Calculated properties

crystal  system  theory  remark  log10 of the rate constant in s⁻¹ for reaction from the adsorbed state at 25 °C  log10 of the rate constant in s⁻¹ for reaction from the adsorbed state at 250 °C  log10 of the rate constant in s⁻¹ for reaction from the adsorbed state at 600 °C
hydroxylated (101) face of α-cristobalite (SiO2) bearing 4.9 Q³ silanols per nm²  etch step (*O)3Si(CH3) + HF(g) + H2O(g) → (*O)3SiF + CH4(g) + H2O(g) (HF replacing CH3, with H2O as the proton's relay), periodic slab with a lateral area of 1.63 nm²  transition-state theory on HSE06-D3(BJ)//r²SCAN+rVV10 with a CCSD(T) cluster correction  r2SCAN+rVV10 missed its lab check on barriers; a higher saddle may lie on the way; a lower path may exist; other bonds change too  -27.3  -10.6  -1.8